First-principles data

According to MS2, intermetallic AgNiCu<sub>2</sub> (P4mm) (lattice parameters set to CoNiCu<sub>2</sub> values) (remark: doubtful) has a D(E) averaged from about 0.2 eV below to about 0.2 eV above E<sub>F</sub> of 0.421 states/eV per atom.
According to DFT-PBEsol, ordered Cd<sub>0.2</sub>Zn<sub>0.8</sub>O (I-4m2) (lattice parameters set to MgZn<sub>4</sub>O<sub>5</sub> values) has a calculated smallest direct gap of 0.303 eV.
At the PBE+D3 level, corundum-type In<sub>2</sub>O<sub>3</sub> (R-3c) (biaxially strained by -0.8% in the (0001) plane) (remark: doubtful) shows a direction-averaged hole mass m<sub>h</sub> (harmonic mean) of 1.621 m_e.
According to vdW-DF-cx, hafnium molybdenum nitride (HfMoN<sub>2</sub>) (P-6m2) has an atomic volume of 11 Å^3/atom.